## SrPtAs2 [Cmcm]
r2SCAN results
calculated band gap with spin-orbit coupling: 0.00 eV